DFT results

TlCuSe2 (#122) by HSE (remark: doubtful: it includes the strain energy of another functional's geometry) => enthalpy of formation -0.32 eV atom⁻¹; vs experiment: formation enthalpy -97.91 kJ/mol (298 K, EMF)
FeV2 (#139) by GGA-PBEsol => average volume per atom 11.8 Å^3/atom
V4CrZrC2 (#12), 2 + 2 superlattice by SevenNet-0 (machine-learned potential) => average volume per atom 11.7 Å^3/atom
Ir3PuB2 (#191) by PBEsol+SOC => magnetic moment 0.80 μ_B/atom
IrRhSi2 (P21/m), 1 + 1 superlattice by SCAN => D(E) averaged from about 0.4 eV below to about 0.4 eV above EF 0.320 states/eV per atom
SnNiLaSi (#63) by r²SCAN => D(E) averaged from about 0.4 eV below to about 0.4 eV above EF 0.374 states/eV per atom
Zn2STe (#122) by HSE => average volume per atom 24.1 Å^3/atom
titanium orthosilicate (#109) by LDA => calculated Eg 1.40 eV
Sc3CuPt (P2/c), 2 + 2 superlattice by r2SCAN+SOC => average volume per atom 20.0 Å^3/atom
In4RhPt (#123), 1 + 1 superlattice by MS0 => D(E) averaged from about 0.4 eV below to about 0.4 eV above EF 0.444 states/eV per atom
BaAt2 (#164) by r2SCAN+D3(BJ) => enthalpy of formation -2.03 eV atom⁻¹
CoRuSc4 (#97) by HISS => average volume per atom 19.2 Å^3/atom